First-principles data

monoclinic K3CePm2Se6 in C2/m was studied in r2SCAN+rVV10, where its site moments without the 4f moments of Pm (Ce) equals 1.01 μB.
Within r2SCAN+rVV10, rhombohedral Rb4CePm3S8 in R-3m is found to have a site moments without the 4f moments of Pm (Ce) of 0.99 μB.